ordered Mg0.25Zn0.75S0.25Te0.75 (No. 160) by DFT (PBEsol) → volume 26.6 Å³/atom
Ni3In2Ag (P6/mmm) by DFT (PBEsol) → formation energy 0.04 eV/atom
zirconium disilicide (No. 181) by DFT (PBEsol) → resistivity from phonons at 300 K (in the basal plane) 23.65 μΩ cm, resistivity from phonons at 300 K (along c) 33.45 μΩ cm, electron-phonon coupling constant λ 0.535, electrons' mean free path at 300 K 5.503 nm [expt.: ZrSi2 (Cmcm): resistivity 35 μΩ cm; ZrSi2 (phase not stated): resistivity 35 μΩ cm (single crystal, high-purity bulk)]
ordered Ge0.5Si0.5C (No. 115), under biaxial strain of +2.4% in the (001) plane by DFT (PBEsol) → lowest optical phonon at the zone centre (negative if imaginary) 281.6 cm⁻¹, mean lattice thermal conductivity at 300 K 186.1 W/(m K), lattice thermal conductivity across the c axis at 300 K 203.8 W/(m K), lattice thermal conductivity along the c axis at 300 K 150.7 W/(m K), mean lattice thermal conductivity at 300 K with a single isotope of each element 266.3 W/(m K)
GdSnN (No. 129) by MACE-MPA-0 (machine-learned potential) → shear modulus (Hill average) 13.18 GPa, Young's modulus (Hill average) 34.65 GPa, elastic constant C11 54.47 GPa, elastic constant C12 37.63 GPa, elastic constant C13 12.62 GPa, elastic constant C33 50.75 GPa
Mg2Bi3As (No. 5), in the Mg2Sb3As lattice by DFT-LDA (remark: doubtful: the gap is so narrow that the bands may be crossed or inverted) → calculated band gap 0.11 eV
ordered Sc0.5Ga0.5N (No. 166), ε_[0001] = +1%, uniaxial by r2SCAN meta-GGA (remark: doubtful: the pseudopotential, basis or grid may have caused an error) → lowest optical phonon at the zone centre (negative if imaginary) 120.3 cm⁻¹
BaAu3Si (No. 221) by DFT (PBEsol) → lowest optical phonon at the zone centre (negative if imaginary) -83.64 cm⁻¹
Sr5CdO6 (C2/m) by MACE-MPA-0 (machine-learned potential) (remark: without LO-TO splitting) → highest zone-center phonon 411 cm-1
ordered Mg0.375Cd0.375Zn0.25O (No. 99) by MACE-MPA-0 (machine-learned potential) (remark: without LO-TO splitting) → highest zone-center phonon 554 cm-1
ordered TaW1.5Mo0.5 (No. 38) by DFT (PBEsol) → longitudinal speed of sound in a polycrystal 5.057 km/s, transverse speed of sound in a polycrystal 2.672 km/s, elastic Debye temperature 351.7 K
barium aluminate (No. 88) by HISS+SOC → calculated band gap 5.04 eV [expt.: BaAl2O4 (P63): band gap 5.8 eV (approximate)]